Calculated properties

transition-state theory on r²SCAN+rVV10 gives the reaction Ru(tmm)(CO)3 → Ru(tmm)(CO)2* + CO* (Ru(tmm)(CO)3 = tricarbonyl(trimethylenemethane)ruthenium) at a full inhibitor layer of butyl(dimethylamino)dimethylsilane (bound by SiMe2(nBu)(NMe2) → SiC8H20N* + ½ H2; 1.3 per nm²) on bare Cu(111) surface (in-plane cell area 1.48 nm², pressure of the gas 10 Pa) (remark: not checked against measurements; from a constrained structure, not a true saddle; the inhibitors move aside, over an unknown barrier; the top may be a constrained point on the way into the layer; the top may be too high; with estimated vibrations) a log10 of the first-order pre-exponential factor for reaction of the adsorbed species in s⁻¹ at 250 °C of 13.0.
ωB97M-V//r²SCAN+rVV10 predicts that the reaction [C6H6N]* + HfCl4 → Cl* + [C6H6N]HfCl3 at a full inhibitor layer of aniline (bound by aniline + OH* → C6H6N* + H2O; 3.3 per nm²) on OH-terminated hexagonal La2O3(0001) at a coverage of 10.0 OH nm⁻² (surface cell area 1.20 nm²) (remark: not checked against measurements; from a constrained structure, not a true saddle; the constraint may raise the top; the products lie above the transition state; the slab has a lower form; the surface has many forms, and lower ones may exist) has an energy of the transition state with respect to the separated reactants of -0.72 eV.
r²SCAN+rVV10 gives the reaction N-H* + Cu(dmap)2 → N-Cu(dmap)* + Hdmap (Cu(dmap)2 = bis(1-dimethylamino-2-propoxo)copper) on amorphous Si3N4 with 4.3 NH2 and 4.3 NH per nm² (2.33 nm² cell) (remark: this method missed its lab check on barriers; its edge-sharing tetrahedra may be unusually reactive; one patch of a glass that a learned potential made; the slab has a lower form) an activation barrier from the adsorbed state of 0.75 eV and an energy of the transition state with respect to the separated reactants of -0.57 eV.
optB88-vdW//r²SCAN+rVV10 gives the reaction [CH2O3S]H* + RuO4 → [CH2O3S]ORuO2(OH)* at a full inhibitor layer of methanesulfonic acid (bound by MeSO3H → CH3SO3* + ½ H2; 5.6 per nm²) on clean (100)-oriented TiN surface (surface cell area 1.78 nm²) (remark: not checked against measurements) a reaction energy with the products still adsorbed, referenced to the separated reactants of -0.78 eV.
transition-state theory on rev-vdW-DF2//r²SCAN+rVV10 predicts that (cyclopentadienyl)tris(dimethylamido)hafnium adsorbed on clean (100)-oriented TiC surface (surface cell area 1.21 nm²) (remark: not checked against measurements) has an Arrhenius parameter E_a of molecular desorption at 250 °C of 1.21 eV, a common logarithm of k_des in s⁻¹ for the molecularly adsorbed species leaving intact at 150 °C of 8.6 and a common logarithm of k_des in s⁻¹ for the molecularly adsorbed species leaving intact at 250 °C of 11.4.
r²SCAN+rVV10 predicts that the reaction Ru(tmm)(CO)3 → RuC7H6O3* (in which the surface's O-H bond parts; Ru(tmm)(CO)3 = tricarbonyl(trimethylenemethane)ruthenium) at a full inhibitor layer of (dimethylamino)trimethylsilane (bound by SiMe3(NMe2) + H* → SiC3H9* + C2H7N; 2.8 per nm²) on (0001) facet of wurtzite-type ZnO bearing 5.6 bridging hydroxyl (OH) groups per square nanometer (surface cell area 1.44 nm²) (remark: the polar slab has an unscreened field) has a QTAIM charge of the reacting O atom at the transition state of -1.14 e, a QTAIM charge of the reacting H atom at the transition state of 0.59 e and a QTAIM charge of the reacting C atom at the transition state of 1.06 e.
r²SCAN+rVV10 predicts that HfCl4 adsorbed on a full inhibitor layer of (dimethylamino)trimethylsilane (bound by SiMe3(NMe2) → SiC5H14N* + ½ H2; 2.2 per nm²), less one molecule per cell, on bare Ru(10-10) (0.92 nm² cell) (remark: not checked against measurements; r2SCAN+rVV10's magnetism here may be an artefact) has an adsorption energy of the intact molecule, negative when bound of -3.61 eV.
optB88-vdW//r²SCAN+rVV10 gives the reaction Hf(NMe2)4 → Hf(NMe2)3* + NMe2* (Hf(NMe2)4 = tetrakis(dimethylamido)hafnium) at a full inhibitor layer of butylphosphonic acid (bound by BuPO3H2 → PC4H10O3* + H*; 3.8 per nm²) on clean C54-TiSi2(001) surface (surface cell area 1.57 nm²) (remark: not checked against measurements; from a constrained structure, not a true saddle; the slab has a lower form; the top may be a constrained point on the way into the layer) an energy of the transition state with respect to the separated reactants of 1.00 eV, an activation barrier from the adsorbed state of 2.15 eV and a ΔE_TS = E_TS(with inhibitor) − E_TS(without inhibitor), best site on each surface of 3.71 eV.
r²SCAN+rVV10 predicts that the reaction [C6H5N]H* + ZnEt2 → [C6H5N]ZnEt* + C2H6 (ZnEt2 = diethylzinc) at a full inhibitor layer of aniline (bound by aniline + OH* → C6H6N* + H2O; 4.2 per nm²) on amorphous HfO2 with 6.7 OH/nm² (surface cell area 1.19 nm²) (remark: one patch of a glass that a learned potential made) has a QTAIM charge of the reacting N atom at the transition state of -1.42 e, a QTAIM charge of the reacting H atom at the transition state of 0.32 e, a QTAIM charge of the reacting Zn atom at the transition state of 0.93 e and a QTAIM charge of the reacting C atom at the transition state of -0.40 e.
optB88-vdW//r²SCAN+rVV10 predicts that the reaction HfCp(NMe2)3 → Hf(C5H5)(NMe2)2* + NMe2* (with further changes of bonds; HfCp(NMe2)3 = (cyclopentadienyl)tris(dimethylamido)hafnium) on clean NiSi(010) (Pnma setting, b the shortest axis) (surface cell area 1.13 nm²) (remark: not checked against measurements; other bonds change too; the slab has a lower form) has a reaction energy with the products still adsorbed, referenced to the separated reactants of -1.86 eV.
transition-state theory on HSE06-D3(BJ)//r²SCAN+rVV10 gives the reaction Ru(tmm)(CO)3 → RuC7H6O3* (in which its C bonds to the surface's O; Ru(tmm)(CO)3 = tricarbonyl(trimethylenemethane)ruthenium) on unpassivated a-Al2O3 slab without adsorbates (in-plane cell area 1.11 nm², pressure of the gas 10 Pa) (remark: r2SCAN+rVV10 missed its lab check on sticking probabilities; one patch of a glass that a learned potential made; the adsorbed molecule has a nearly broken bond; the product can fall back, so it assumes a further step that takes 1 s; with estimated vibrations) a log10(net TOF / s⁻¹) at 150 °C, without competing reactions of -0.5, a log10(net TOF / s⁻¹) at 250 °C, without competing reactions of -1.6, a log10(net TOF / s⁻¹) at 350 °C, without competing reactions of -3.7 and a log10(net TOF / s⁻¹) at 450 °C, without competing reactions of -5.2.
transition-state theory on HSE06-D3(BJ)//r²SCAN+rVV10 predicts that the reaction O-H* + NiCp2 → O-Ni(C5H5)* + CpH (NiCp2 = bis(cyclopentadienyl)nickel) at a full inhibitor layer of (dimethylamino)trimethylsilane (bound by SiMe3(NMe2) + H* → SiC3H9* + C2H7N; 0.7 per nm²) on methylated amorphous SiO2 as a model for SiOCH, with 2.8 Si–CH3 nm⁻² and 1.4 OH nm⁻² (in-plane cell area 1.45 nm², pressure of the gas 10 Pa) (remark: not checked against measurements; one patch of a glass that a learned potential made; the slab may have a lower form; with estimated vibrations) has a log10(net TOF / s⁻¹) at 150 °C, without competing reactions of -13.7, a log10(net TOF / s⁻¹) at 250 °C, without competing reactions of -11.2 and a log10(net TOF / s⁻¹) at 350 °C, without competing reactions of -9.5.
transition-state theory on rev-vdW-DF2//r²SCAN+rVV10 predicts that the reaction Ru(EtCp)2 → C14H17Ru* + H* (by C-H scission; Ru(EtCp)2 = bis(ethylcyclopentadienyl)ruthenium) on bare Rh(111) surface (in-plane cell area 0.99 nm², pressure of the gas 10 Pa) (remark: this method missed its lab check on sticking probabilities; a higher saddle may lie on the way; crowded by its periodic images; its electronic state is in doubt; r2SCAN+rVV10's magnetism here may be an artefact; the adsorbed molecule has a nearly broken bond; with estimated vibrations) has an Arrhenius activation energy at 250 °C, relative to the adsorbed state of 0.76 eV and a decadic logarithm of the rate coefficient in s⁻¹ for reaction out of the adsorbed state at 250 °C of 5.9.
transition-state theory on r²SCAN+rVV10 predicts that the reaction Zr(NMe2)4 → Zr(NMe2)3* + NMe2* (Zr(NMe2)4 = tetrakis(dimethylamido)zirconium) at a full inhibitor layer of butanethiol (bound by BuSH → C4H9S* + ½ H2; 6.1 per nm²), less one molecule per cell, on bare W(110) surface (in-plane cell area 1.48 nm², pressure of the gas 10 Pa) (remark: not checked against measurements; a surface atom is drawn up, over an unknown barrier; from a constrained structure, not a true saddle; the reference layer relaxed to a lower form; with estimated vibrations) has a log10 of the first-order pre-exponential factor for reaction of the adsorbed species in s⁻¹ at 250 °C of 8.4 and a decadic logarithm of the rate coefficient in s⁻¹ for reaction out of the adsorbed state at 250 °C of -43.5.
rev-vdW-DF2//r²SCAN+rVV10 predicts that the reaction MoCl5 → MoCl5* (in which the surface's Si-Si bond parts) on Si(100)-(2×1):NH2,H (one pair per dimer, NH2 confined to one side of the dimer row) (surface cell area 1.18 nm²) (remark: r2SCAN+rVV10 missed its lab check on barriers) has an energy of the transition state with respect to the separated reactants of -0.24 eV.
rev-vdW-DF2//r²SCAN+rVV10 predicts that the reaction Mo(cht)(CO)2* + H2 → MoH(CO)2(cht·H)* (and then MoC9H10O2 leaves to the gas) on AlN(0001), with NH2 on three in four of the top Al atoms and NH3 on the rest, carrying the product of Mo(cht)(CO)3 → Mo(cht)(CO)2* + CO (surface cell area 1.00 nm²) (remark: not checked against measurements; the polar slab has an unscreened field) has an activation barrier from the adsorbed state of 1.55 eV, an energy of the transition state with respect to the separated reactants of 1.45 eV, a reaction energy with the products still adsorbed, referenced to the separated reactants of 0.16 eV, a reaction energy to the fully separated products, referenced to the separated reactants of 0.72 eV and a desorption energy E_des of the gas-phase product of 0.57 eV.
optB88-vdW//r²SCAN+rVV10 gives the reaction Ru(acac)2(CO)2 → Ru(acac)(CO)2* + acac* (Ru(acac)2(CO)2 = bis(acetylacetonato)dicarbonylruthenium) on wurtzite CoO(0001) with 5.7 bridging OH per nm² (a model of cobalt's native oxide) (1.40 nm² cell) (remark: r2SCAN+rVV10 missed its lab check on barriers; a lower path may exist; this method nearly closes the oxide's gap) an energy of the transition state with respect to the separated reactants of 0.11 eV.
HSE06-D3(BJ)//r²SCAN+rVV10 predicts that the reaction Ge-H* + MoOCl4 → Ge-Cl* + MoHOCl3 on H-passivated Ge(100)-2×1 with each dimer atom bonded to one H (surface cell area 1.28 nm²) (remark: r2SCAN+rVV10 missed its lab check on barriers; an electron probably moves on adsorption; its electronic state is in doubt) has an activation barrier from the adsorbed state of 0.91 eV.
optB88-vdW//r²SCAN+rVV10 predicts that the reaction HfCp2Me2 → C12H15Hf* + H* (by C-H scission; HfCp2Me2 = bis(cyclopentadienyl)dimethylhafnium) on bare Mo(110) surface (surface cell area 1.12 nm²) (remark: not checked against measurements; other bonds change too) has a reaction energy with the products still adsorbed, referenced to the separated reactants of -3.19 eV.
transition-state theory on optB88-vdW//r²SCAN+rVV10 predicts that the reaction O-H* + HfCl4 → O-HfCl3* + HCl at a full inhibitor layer of (dimethylamino)trimethylsilane (bound by SiMe3(NMe2) + H* → SiC3H9* + C2H7N; 2.3 per nm²), less one molecule per cell, on rutile SnO2(110) with 4.7 nm⁻² terminal OH and 4.7 nm⁻² bridging OH (in-plane cell area 1.29 nm², pressure of the gas 10 Pa) (remark: not checked against measurements; an unconfirmed saddle; sensitive to the slab's thickness; with estimated vibrations) has a log10(net TOF / s⁻¹) at 150 °C, without competing reactions of 3.6, a log10(net TOF / s⁻¹) at 250 °C, without competing reactions of 4.1 and a log10(net TOF / s⁻¹) at 350 °C, without competing reactions of 4.1.
rev-vdW-DF2//r²SCAN+rVV10 gives the reaction RuCp2 → Ru(C5H5)* + C5H5* (RuCp2 = bis(cyclopentadienyl)ruthenium) on bare Ir(111) (1.02 nm² cell) (remark: r2SCAN+rVV10 missed its lab check on barriers; crowded by its periodic images; from a constrained structure, not a true saddle; the adsorbed molecule has a nearly broken bond) an activation barrier from the adsorbed state of 1.62 eV.
r²SCAN+rVV10 gives the reaction Mo(PhEt)* + H2 → Mo(H2)* + PhEt (with the co-reactant's H-H bond parted) on hydroxylated monoclinic ZrO2(-111), with 4.5 bridging OH per nm², carrying the product of Mo(PhEt)2 → Mo(PhEt)* + PhEt (1.33 nm² cell) (remark: the precursor's own reaction is doubtful) a length of the new Mo-H bond in the product of 1.70 Å.
rev-vdW-DF2//r²SCAN+rVV10 gives the reaction Ta(NMe2)5 → Ta(NMe2)4* + NMe2* (Ta(NMe2)5 = pentakis(dimethylamido)tantalum) on clean distorted cubic-phase TaN(100) (surface cell area 1.54 nm²) (remark: r2SCAN+rVV10 missed its lab check on barriers; a higher saddle may lie on the way; a structure isn't fully relaxed; its electronic state is in doubt; the adsorbed molecule has a nearly broken bond; the ideal slab's distortion is peculiar to this cell; the saddle covers only part of the step; the saddle may be that of another motion) an activation barrier from the adsorbed state of 0.13 eV.
transition-state theory on r²SCAN+rVV10 gives the reaction O-H* + MoCl5 → O-MoCl4* + HCl at a full inhibitor layer of acetic acid (bound by AcOH + OH* → C2H3O2* + H2O; 4.1 per nm²), less one molecule per cell, on native oxide of molybdenum, modeled as amorphous MoO3 with 4.1 OH per nm² (in-plane cell area 1.46 nm², pressure of the gas 10 Pa) (remark: not checked against measurements; from a constrained structure, not a true saddle; one patch of a glass that a learned potential made; the products lie above the transition state; the reference layer relaxed to a lower form; with estimated vibrations) an Arrhenius activation energy at 400 °C, relative to the adsorbed state of 0.42 eV, a log10 of the first-order pre-exponential factor for reaction of the adsorbed species in s⁻¹ at 400 °C of 13.2 and a decadic logarithm of the rate coefficient in s⁻¹ for reaction out of the adsorbed state at 400 °C of 10.1.